Simulation summary

[HSE06] beta-gallium(III) oxide (C2/m, #12), K incorporated on the Ga sublattice (KGa), octahedral Ga site, -2 charge state: on-site force constant of K (softest direction) = 7.6 eV/Å², on-site force constant of K (intermediate direction) = 12.1 eV/Å², on-site force constant of K (stiffest direction) = 13.5 eV/Å²